| Compound | Space group | Case | Theory | Remark | Result |
|---|---|---|---|---|---|
| HfZrCrMo₃ | #160 | - | GGA-PBEsol | - | N(E) within ~0.4 eV of EF 0.665 states/eV per atom; G_Hill 64.96 GPa; E_VRH 176.2 GPa; highest Gamma-point phonon wavenumber of the calculated cell 345.2 cm^-1; E_mix (ref. HfZrCr₄ and HfZrMo₄, both F4̄3m) 14.14 meV/atom; νH 0.356 |
| TaSn3S5Se3 | Pm | on the lattice of VSn3S5Se3 | BEEF-vdW | doubtful: it relaxed to a cell whose proportions differ from the given one's by over 8% | N(E) within ~0.4 eV of EF 0.185 states/eV per atom |
| Ba3FeBi2O9 | P-3m1 | - | OFR2 | - | N(E) within ~0.4 eV of EF 0.129 states/eV per atom; spin polarization near the Fermi level 20.22 %; highest spin magnetic moment among all atomic sites 3.595 μ_B |
| Zr₆Cr₃NiIr₂ | #65 | - | GGA-PBEsol | - | N(E) within ~0.4 eV of EF 0.852 states/eV per atom; spin polarization near the Fermi level -29.07 %; G_Hill 62.33 GPa; E_VRH 166.1 GPa; highest spin magnetic moment among all atomic sites 1.056 μ_B; νH 0.333 |
| Co₃Pd | #71 | - | GAM | - | N(E) within ~0.4 eV of EF 1.164 states/eV per atom; spin polarization near the Fermi level -77.63 %; highest spin magnetic moment among all atomic sites 1.990 μ_B |
| HfMo2PtS8 | C2/m | - | GGA-PBEsol | - | N(E) within ~0.4 eV of EF 0.504 states/eV per atom; G_Hill 27.11 GPa; E_VRH 68.56 GPa; νH 0.265; aggregate compressional wave velocity VP 3.781 km s⁻¹; transverse wave speed cT in a polycrystalline solid 2.140 km s⁻¹ |
| TaSi₅Mo₂Ru₄ | #139 | - | r²SCAN+SOC | - | N(E) within ~0.4 eV of EF 0.451 states/eV per atom |
| VW | #221 | m/n superlattice, m = 1, n = 1 | GGA-PBEsol | - | N(E) within ~0.4 eV of EF 0.868 states/eV per atom; polarization-averaged intraband plasma energy 7.885 eV; orientationally averaged ρλ figure of merit 5.927 10⁻¹⁶ Ω m² |
| ordered TaSe₀.₇₅S₁.₂₅ | #8 | - | r²SCAN+D3(BJ) | - | N(E) within ~0.4 eV of EF 0.451 states/eV per atom; G_Hill 32.16 GPa; E_VRH 78.11 GPa; νH 0.214 |
| Hf8Fe3Ni | P422 | - | optB88-vdW | - | N(E) within ~0.4 eV of EF 1.011 states/eV per atom |
| La4NiPt3Zn2 | Cm | - | AM05 | - | N(E) within ~0.4 eV of EF 0.717 states/eV per atom |
| YCu₂Ag₂Zn₂ | #44 | - | HSE | - | N(E) within ~0.4 eV of EF 0.374 states/eV per atom; highest Gamma-point phonon wavenumber of the calculated cell 228.3 cm^-1; E_mix (ref. YCu₄Zn₂ and YAg₄Zn₂, both I4/mmm) 22.33 meV/atom |
| Fe₂InPb | #44 | - | r²SCAN | - | N(E) within ~0.4 eV of EF 0.505 states/eV per atom; spin polarization near the Fermi level -24.93 %; highest Gamma-point phonon wavenumber of the calculated cell 254.6 cm^-1; highest spin magnetic moment among all atomic sites 2.733 μ_B; E_mix (ref. FeIn and FePb, both P6/mmm) -24.14 meV/atom |
| NaLaVO₄ | #129 | uniaxially strained by -1.5% along [001] | optB88-vdW | not the ground state | N(E) within ~0.4 eV of EF 0.411 states/eV per atom; spin polarization near the Fermi level 70.33 %; highest spin magnetic moment among all atomic sites 0.805 μ_B |
| V₃Zn₆Al₂Ga | #12 | - | GGA-PBEsol | - | N(E) within ~0.4 eV of EF 0.407 states/eV per atom |
| ScRh₂PtB | #123 | - | r²SCAN+SOC | - | N(E) within ~0.4 eV of EF 0.141 states/eV per atom |